Computed values

Q: What does DFT (r2SCAN) give for an O vacancy with 2 of its neighboring O swapped for 2 N, near the a-SiO$_2$/a-InGaZnO$_4$ interface (a-InGaZnO$_4$ side of interface 1, d = 0.8 Å) (remark: one site in one model; a lower structure may be missing; includes a wider rearrangement of the stack; an unsure charge correction; not checked against measurements)?
A: The passivation reaction energy, atom exchange with N$_2$ and O$_2$ molecules, negative for an exothermic reaction, with the Fermi level at mid-gap of amorphous InGaZnO$_4$ is 7.99 eV.